| crystal | system | method | largest Cl-Hf-N angle [degrees] |
|---|---|---|---|
| gaseous HfCl4(NCMe)⁺ | doublet, cation of: (acetonitrile)tetrachlorohafnium | ωB97X-D3(BJ) | 147 |